Computed values

Q: What does hybrid DFT (HSE06) give for Ca3 Hf3 O12 Y2 (space group P1, triclinic)?
A: The theoretical VBM–CBM gap is 6.08 eV.

Task: estimate the DFT (r2SCAN) result for H2 Na1 Pd2 (space group P6/mmm, hexagonal).
Answer: total magnetic moment per atom 0.00 μB/atom